SbPN$_2$Cl$_4$ (space group Cm)
functional: PBE+D3(BJ)
theoretical direct gap E$_g$,dir: 2.505 eV